Sb₂SeTe₂, 2D form, both in-plane lattice constants changed by +4.8% by r²SCAN => electron affinity 5.07 eV
Bi₃SbSe₆, 2D form by GGA-PBE (remark: doubtful) => electron affinity 5.06 eV
Br₆PbTi, 2D form, uniaxial strain of +1.6% parallel to the shortest primitive vector by HSE => electron affinity 4.80 eV
S₂Se₂SiSn, 2D form, both in-plane lattice constants changed by +3% by r2SCAN+D3(BJ) (remark: doubtful) => electron affinity 5.98 eV
MoSe₃TeW, 2D form, uniaxially strained in-plane by +1.5%, normal to a shortest lattice vector, remaining dimensions unchanged by r²SCAN (remark: doubtful) => electron affinity 4.18 eV
GeSb2Se2Te2, sheet, -0.75% uniaxial strain along a shortest lattice vector by HSE06@PBE (remark: doubtful) => electron affinity 5.26 eV
GaAlTe2, sheet, -1.6% biaxial strain in its plane by PBE0@PBE (remark: doubtful) => electron affinity 3.03 eV
Pt₂SSe₃, 2D form by DFT-LDA (remark: doubtful) => electron affinity 4.21 eV
SnS2, sheet by WC => electron affinity 5.22 eV
GeSSb₂Te₃, 2D form, uniaxially strained in-plane by -1.5%, normal to a shortest lattice vector by HSE03 (remark: doubtful) => electron affinity 4.63 eV
Cl₂Co, 2D form by GGA-PBE => electron affinity 6.00 eV
MoSe₄W, 2D form, both in-plane lattice constants changed by +1% by GGA-PBEsol => electron affinity 3.80 eV
GeBiInTe4, sheet by HSE (remark: doubtful) => electron affinity 5.10 eV
AlN, 2D form, uniaxial strain of +1.6% parallel to the shortest primitive vector, no Poisson relaxation by GGA-PBEsol => electron affinity 2.51 eV
Te₂W, 2D form, uniaxially strained in-plane by +1.6%, normal to a shortest lattice vector, remaining dimensions unchanged by HSE06@PBE => electron affinity 3.24 eV
SSb₆Te₈, 2D form, both in-plane lattice constants changed by +0.8% by AM05 => electron affinity 4.45 eV